Computed values

crystal; symmetry; method; density of states within about 0.2 eV of the Fermi level [states/eV per atom]
AgAl5; C2/m, #12; r2SCAN+rVV10; 0.352